| compound | case | functional | remark | energy relative to the average O site (charge +1) [eV] |
|---|---|---|---|---|
| hydrogen interstitial defect in a-In-Sn-O, In/Sn = 9/1 | averaged over the O sites of 3 In + 1 Sn type | DFT (r2SCAN) | a learned potential made the glass; not checked against measurements | 0.23 |
| hydrogen interstitial defect in amorphous In-W-Zn oxide of metal composition In:W:Zn = 3:1:2 | averaged over the O sites of 1 In + 1 Zn type | DFT (r2SCAN) | a learned potential made the glass; not checked against measurements | 0.03 |